elementary step Al(CH<sub>3</sub>)Br* + * → Al(CH<sub>3</sub>)* + Br* on Mo(111) by harmonic transition-state theory on optB88-vdW//rev-vdW-DF2 (remark: the same calculation in rev-vdW-DF2 missed its lab check on barriers) -> log10(k<sub>1</sub>/s⁻¹), forward step, T = 200 °C 11.3, log10(k<sub>1</sub>/s⁻¹), forward step, T = 300 °C 11.5, log10(k<sub>1</sub>/s⁻¹), forward step, T = 400 °C 11.6, log10 of the backward rate constant in site⁻¹ s⁻¹ at 300 °C and unit coverages 8.0
the reaction RuCl3* → RuCl2* + Cl* on Ru(0001) by harmonic transition-state theory on rev-vdW-DF2 (remark: this method missed its lab check on barriers; no saddle, as the path falls straight to the products) -> log10(k<sub>1</sub>/s⁻¹), forward step, T = 200 °C 13.0, log10(k<sub>1</sub>/s⁻¹), forward step, T = 300 °C 13.0, log10(k<sub>1</sub>/s⁻¹), forward step, T = 400 °C 12.9, log10 of the backward rate constant in site⁻¹ s⁻¹ at 300 °C and unit coverages 6.1